Calculated properties

r2SCAN+SOC predicts that a substitutional Ti atom (TiZr) in Zr (No. 225) (1 out of 27) has a ΔE_sub of 0.3 eV.

revTPSS gives a neutral Hf interstitial in HfZrSn2S8 (C2/m) (24-atom cell, from the pure elements) (remark: doubtful: it includes the strain energy of another functional's geometry) an energy of formation of -3.7 eV.

DFT-r2SCAN gives Zn substituting for Si (site 3 of 3) in Y2Ir3Si5 (C2/c) (1 in 20) a ΔE_sub of 1.0 eV.

DFT-r2SCAN predicts that ScGeTe (No. 129) has a calculated energy band gap of 0.0 eV.

r2SCAN+SOC predicts that HfZrTaS₆ (No. 149) has a DOS near EF (about ±0.2 eV) of 0.394 states/eV per atom.

DFT-HSE06 gives a neutral Ga vacancy (site 1 of 3) in Ga7N3As4 (R3) (42-atom cell, from the pure elements) (remark: doubtful: it includes the strain energy of another functional's geometry) an energy of formation of 3.3 eV.

DFT-PBEsol predicts that ordered Mg₀.₅Cd₀.₅Te₀.₅Se₀.₅ (No. 9) has a longitudinal sound velocity vl (polycrystalline) of 3.622 km s⁻¹, a transverse elastic wave velocity in the polycrystal of 1.710 km s⁻¹ and an elastic Debye temperature θD of 183.9 K.

DFT-r2SCAN predicts that the (100) HfZr₄C₄ surface (No. 87) (film 11.1 angstroms in thickness) has an average nearest-neighbor distance ⟨dNN⟩ of 2.211 angstrom, a slab thickness between the outermost nuclei of 10.25 angstrom and a minimum distance between any two atoms of 2.086 angstrom.

DFT (LDA) predicts that Li₂SrO₂ (No. 164) has a bulk elastic modulus of 92 GPa.

DFT-PBEsol gives ordered Cs₀.₅Rb₁.₅IrClBr₅ (No. 25) a calculated energy band gap of 0.0 eV.

DFT-HSE06 gives a neutral missing Ti atom (VTi) (next to 2 C and 4 O) in Ti₄CO₅ (No. 2) (30-atom cell, chemical potentials of the pure elements) (remark: doubtful: it includes the strain energy of another functional's geometry) an energy of formation of 3.8 eV.

r2SCAN+rVV10 predicts that the (101) RuNi₄Al₅ surface (No. 123) (film 11.4 angstroms in thickness) has a calculated energy band gap of 0.0 eV.

SOGGA predicts that ordered Sc₂Co₃In₀.₅Ga₀.₅ (No. 164) has a calculated energy band gap of 0.0 eV.

vdW-DF3-opt1 gives a neutral Sn-on-Au antisite (SnAu) (site 3 of 4) in Au₉Ag₂Sn (No. 123) (periodic cell with 24 atoms) a DOS near EF (about ±0.4 eV) of 0.301 states/eV per atom.

DFT (LDA) gives ordered Sn₀.₂₅Ge₀.₇₅SSe (No. 16) a calculated energy band gap of 0.5 eV.

DFT-r2SCAN gives TiIr₂ (No. 227) a density ρ of 15.12 g/cm3, an average nearest-neighbor distance ⟨dNN⟩ of 2.708 angstrom, a unit cell dimension a of 7.242 angstrom and a mean separation ⟨d⟩ between iridium and its 6 closest neighbors of 2.560 angstrom.